Calculated properties

We ran r2SCAN+U on Nb2V4O9 [P-3c1] and found that its density is 5.34 g/cm³ and its energy above competing phases is -8 meV/atom.

In the lab, YVO4 (zircon, I41/amd) shows a density of 4.21 g/cm³. When scheelite-type YVO<sub>4</sub> [I4<sub>1</sub>/a] is calculated with r2SCAN+rVV10, the density is 4.83 g/cm³, the energy above competing phases is 8 meV/atom and the cohesive energy is 6.77 eV/atom.

When BaPbW<sub>2</sub>O<sub>8</sub> [I-4] is calculated with r2SCAN+rVV10, the density is 7.44 g/cm³, the energy above competing phases is 6 meV/atom and the cohesive energy is 6.24 eV/atom.

When Ca<sub>4</sub>BiO<sub>3</sub> [P6<sub>3</sub>/mmc] is calculated with rev-vdW-DF2, the density is 4.99 g/cm³, the energy above competing phases is 139 meV/atom and the states at Fermi level is 0.18 per eV per atom.

We ran r2SCAN on CoPt<sub>3</sub> [Pm-3m] and found that its density is 18.44 g/cm³, its energy above competing phases is -3 meV/atom, its cohesive energy is 5.58 eV/atom and its states at Fermi level is 0.79 per eV per atom.

We ran r2SCAN on Hf<sub>3</sub>W<sub>2</sub>Si<sub>3</sub>B [P6<sub>3</sub>/mcm] and found that its density is 12.23 g/cm³, its energy above competing phases is 53 meV/atom, its cohesive energy is 6.81 eV/atom and its states at Fermi level is 0.39 per eV per atom.

We ran r2SCAN on Ba<sub>3</sub>Ru<sub>2</sub>O<sub>10</sub> [P-1] and found that its density is 5.61 g/cm³, its energy above competing phases is 73 meV/atom and its cohesive energy is 4.97 eV/atom.

We ran r2SCAN on Zr<sub>6</sub>O<sub>5</sub> [Imm2] and found that its density is 6.80 g/cm³, its energy above competing phases is 16 meV/atom and its cohesive energy is 7.02 eV/atom.